DFT results

compound, symmetry, case, theory, remark, frequency of the lowest Γ-point optical mode (negative values denote imaginary frequencies) [1/cm]
RuPt, P4/mmm, -0.8% biaxial strain in the (001) plane, WC, -, 159.1
wurtzite InSb, -, -1.5% uniaxial strain parallel to [1-100], LDA, "doubtful: differences from other cells or methods may come from unequal k-meshes, smearings or other settings", 29.61
ordered Hf0.5Zr0.5O2, P-4m2, at 12 GPa, CHGNet 0.3.0 (machine-learned potential), -, 125.7
GaAlBAs3, P3m1, -, PET-MAD-S 1.6 (machine-learned potential), -, 45.67
Cd6S3Se2Te, P31m, -, Stillinger-Weber (force field), -, 79.46
YLaAl2O6, P-3m1, -, MACE-MPA-0 (machine-learned potential), -, 98.59
L10 CuNi, P4/mmm, "ε = +3% along [100], all other strain components zero", PBE, -, 181.0
ordered In0.25Ga0.75Sb, R3m, -, PET-OMAD-S (machine-learned potential), -, 29.39
Hf2GeO6, P-3m1, -, MACE-MPA-0 (machine-learned potential), -, -89.52
ordered HgSe0.4Te0.6, R3m, -, PBE, -, 15.71
TiSiO4, F-43m, -, SevenNet-0+D3(BJ) (machine-learned potential), -, -49.61
α-SnO, -, (001) in-plane biaxial strain of -1.5%, LDA, -, 122.0